First-principles data

Compound	System	Theory	Remark	Thermochemical threshold energy at 0 K [eV]
the gas-phase dissociative ionization e⁻ + TiCl3I → TiCl2I + Cl⁺ + 2 e⁻	-	CCSD(T)//ωB97X-D3(BJ)	not checked against measurements; some of this molecule's thresholds have a large triples correction	16.90
the gas-phase dissociative ionization e⁻ + HCOOMe → CH2OCHO⁺ + H + 2 e⁻	parent molecule: methyl formate	r2SCAN-D4//ωB97X-D3(BJ)	-	12.04